First-principles data

We ran r2SCAN on tetragonal W₄Ag in I4/m and found that its density of electronic states g(E) within roughly 0.2 eV on either side of the Fermi level is 0.724 states/eV per atom, its Hill shear modulus is 81.60 GPa, its polycrystalline Young's modulus (Hill) is 221.8 GPa, its elastic modulus C11 is 370.9 GPa, its elastic modulus C12 is 172.7 GPa and its elastic modulus C13 is 225.2 GPa.

When tetragonal Zr₄MoGa in P4/mcc is calculated with HSE06, the volume is 20.6 Å³ per atom.

We ran LDA on monoclinic AgZnInTe₃ in Cm and found that its ΔE_f is -0.16 eV/atom.

We ran vdW-DF on Ti3Ru2Cu in P4/mmm and found that its calculated band-gap energy is 0.00 eV.

When monoclinic YInTa₂O₈ in P2 is calculated with SevenNet-0 (machine-learned potential), the volume is 12.9 Å³ per atom.

When monoclinic NaHgSe in C2/m (uniaxial [001] strain of +1%) is calculated with r2SCAN, the CBM effective mass is 0.36 m₀.

When Ti2IrPtCu2Al2 in P-4m2 is calculated with PBEsol, the volume is 13.9 Å³ per atom.

When triclinic C₁₇H₁₀N₅O₈Se₄ in P1̄ is calculated with PBEsol+D3(BJ) (remark: doubtful), the CBM effective mass is 6.61 m₀.

When monoclinic Ba₂InTe₄ in P2₁/m is calculated with HSE06, the calculated band-gap energy is 0.00 eV.

We ran PBEsol on monoclinic Ga₂Si₂O₇ in C2/m (uniaxial [001] strain of -2.4%) and found that its orientationally averaged effective hole mass (harmonic average) is 1.510 m₀, its E(ε) − E(0) is 4.825 meV/atom and its σ_uniaxial (tensile > 0) is -5.755 GPa.

We ran PBEsol on cubic ZnNi₃S₄ in P4̄3m and found that its volume is 15.8 Å³ per atom.

When Mn7Co in R-3m is calculated with PBEsol, the elastic modulus C13 is 108.6 GPa, the elastic modulus C33 is 381.1 GPa, the elastic modulus C44 is 60.65 GPa, the largest local magnetic moment (spin contribution) is 2.178 μB, the ν_VRH is 0.345 and the longitudinal acoustic velocity (polycrystalline average) is 5.857 km s⁻¹.

When trigonal Ca₃Y₂MoO₉ in P3̄m1 is calculated with HSE06, the volume is 14.5 Å³ per atom.

When tetragonal Cr₂MoAg₁₂ in I4/m is calculated with PET-OMat-S (machine-learned potential), the ΔE_f is 0.29 eV/atom.

We ran HSE06+D3(BJ) on orthorhombic Al₃B₃N₄As₂ in Amm2 and found that its calculated band-gap energy is 0.00 eV.

We ran r2SCAN on orthorhombic Nb₃Ru in Cmcm ((001) biaxial strain, ε = +2%) and found that its unit-cell parameter a is 6.582 Å, its lattice constant b is 9.265 Å, its unit-cell edge length c is 4.466 Å, its mass density is 9.262 g/cm3, its mean nearest-neighbour distance is 2.769 Å and its shortest Nb–X distance (X in the first shell) is 2.764 Å.

We ran HSE06@PBE on villiaumite (sodium fluoride) ((001) biaxial strain, ε = -0.8%) and found that its calculated direct gap E_g,dir is 8.584 eV. Measurements on unstrained NaF (NaCl structure, Fm-3m) find a band gap of 11.6 eV.

We ran PBEsol on tetragonal Be₂CuScTe₄ in I4̄2m and found that its ΔE_f is -0.41 eV/atom.

When tetragonal SrNiMnGe₂ in I4̄m2 (fixed SrPdMnGe₂ cell) is calculated with SCAN, the net spin moment is 0.66 μ_B/atom.

When orthorhombic LaLuO₃ (lanthanum lutetium oxide) in Imma is calculated with TPSS (remark: doubtful: it includes the strain energy of another functional's geometry), the ΔE_f is -3.55 eV/atom.

We ran r2SCAN on monoclinic TiNb₂TaC₄ in P2/m and found that its ΔE_f is -0.83 eV/atom.

We ran rev-vdW-DF2 on anorpiment (As2S3) in P-1 (at 0.5 GPa) and found that its orientationally averaged effective hole mass (harmonic average) is 1.186 m₀ and its median optical transition energy is 4.395 eV.

We ran MS-PBEl on tetragonal KFe₂S₂ in I4/mmm and found that its density of electronic states g(E) within roughly 0.2 eV on either side of the Fermi level is 0.363 states/eV per atom.

When Sn4SSe3 in C2/m (-0.8% uniaxial strain along [001]) is calculated with PET-MAD-S 1.6 (machine-learned potential), the volume is 26.7 Å³ per atom.